Computed values

Task: estimate the r²SCAN result for Ni substituting for Si at the coincidence interface of Si-terminated NiSi2(111) with Ti-terminated TiN(111) (most stable site, 0.88 nm² per antisite atom, 7:12 coincidence of surface unit cells, 10.9° in-plane rotation, strain in TiN of -2.8% and -2.8%) (remark: an idealized interface, with no sites tried inside the TiN).
Answer: distance from the Ni antisite atom to the nearest Si atom 2.45 Å, distance from the Ni antisite atom to the nearest other Ni atom 2.50 Å, q_Bader(Ni antisite) -0.15 e and volume of the Voronoi cell centred on the Ni antisite atom 12.9 Å³

Task: estimate the r²SCAN result for Ni on the Si sublattice at the Σ5 (310)[001] symmetric tilt GB of NiSi2 with the fluorite structure (energetically preferred site, antisite coverage of one per 0.92 nm²).
Answer: distance from the Ni antisite atom to the nearest Si atom 2.23 Å, distance from the Ni antisite atom to the nearest other Ni atom 2.43 Å, q_Bader(Ni antisite) -0.25 e and volume of the Voronoi cell centred on the Ni antisite atom 13.6 Å³